Computed values

At the r2SCAN level, WMoBC [Cmcm] shows a formation energy of -0.2 eV per atom. According to PBE, ScIrGa [Pnma] has a density of 9.82 g/cm³, an energy above competing phases of -61 meV/atom, a cohesive energy of 5.54 eV/atom and a states at Fermi level of 0.55 per eV per atom. At the time-dependent LDA level, Rb2ThCl6 [P-3m1] shows a main peak of electron energy loss by TDDFT of 24.3 eV. At the linear response in PBEsol level, La2Mg [I4/mmm] shows an electron-phonon coupling λ of 0.97. At the PBEsol level, LaRu2Ge2 [I4/mmm] shows a phonon-limited resistivity at 300 K along the best direction of 9.84 μΩ cm, a ratio of the highest to the lowest resistivity by direction of 2.94, a phonon-limited resistivity at 77 K by Ziman's formula of 2.99 μΩ cm, a rise of the phonon-limited resistivity with temperature at 300 K of 0.36 % per K, a Drude lifetime of the electrons at 300 K of 16.5 fs and a plasma energy in PBEsol of 4.11 eV. At the r2SCAN level, CaMgGe [Pnma] shows a net magnetic moment of 0.0 μB per atom. According to PBEsol, BaNi2Ge [P63/mmc] has a resistivity at 300 K of 22 μΩ cm. According to r2SCAN, of the electrons alone, Li2SnO2 [P21/m] has a birefringence of 0.488 and a refractive index of 2.180. At the r2SCAN level, TiH4As2O9 [Iba2] shows a volume of 11 Å³ per atom. At the r2SCAN level, KZn(SO4)Br [P4/n] shows a formation energy of -1.7 eV per atom. At the PBEsol level, CaPt2B2 [C2/m] (wavelength: 633, thickness: 10) shows a least plasma energy over polarisations of 1.55 eV, a width of the clear window above the lowest plasmon of 0.00 eV, a reflectance at 633 nm of 18 %, a plasmonic quality −ε1/ε2 at 633 nm of 0.00, a lightness L* of 55 and a redness a* of -1. At the r2SCAN level, MgNb2Si2 [P4/mbm] shows a density of 5.52 g/cm³, a cohesive energy of 5.25 eV/atom and a states at Fermi level of 0.589 per eV per atom. According to r2SCAN+rVV10, TlPbSeCl [P4/mmm] has a volume of 30 Å³ per atom. According to r2SCAN+rVV10, Na4Li2PbO5 [I4mm] has a volume of 12 Å³ per atom. At the Boltzmann equation in r2SCAN level, half-Heusler NbRuSb [F-43m] (temperature: 300) shows a mean lattice thermal conductivity in r2SCAN at 300 K of 23.4 W/(m K). According to r2SCAN+rVV10, zincospiroffite (Zn2Te3O8) has a density of 5.69 g/cm³, an energy above competing phases of -13 meV/atom and a cohesive energy of 3.92 eV/atom.